We ran optB88-vdW on AsScSe₂Te (space group R3m) and found that its calculated smallest direct gap is 0.817 eV.